Simulation summary

Task: estimate the DFT (r2SCAN) result for Cl in an interstitial position (Cl(i)) in wurtzite aluminum nitride (charge state +1).
Answer: dNN(Cl–N) 1.68 angstrom, radial force constant of the shortest Cl–N pair 20.2 eV/Å², dNN(Cl–Al) 2.13 angstrom, radial force constant of the shortest Cl–Al pair 11.9 eV/Å², Cl–Al distance to the 2nd nearest Al atom 2.20 angstrom and Cl–Al stretching force constant for the 2nd nearest Al atom 8.3 eV/Å²